First-principles data

HSE06-D3(BJ)//r²SCAN+rVV10 with a CCSD(T) cluster correction gives the etch step (*O)3SiCl + HF(g) + H2O(g) → (*O)2SiClF + *OH + H2O(g) (HF breaking the Si-O back bond, with H2O as the proton's relay) on α-cristobalite SiO2(101) with a surface Cl concentration of 4.9 × 10¹⁴ atoms/cm² (1.63 nm² cell) (remark: not checked against measurements) a co-adsorption energy of the two reactant molecules (negative if bound) of -0.65 eV and an energy of the separated products relative to the separated reactants of 0.66 eV.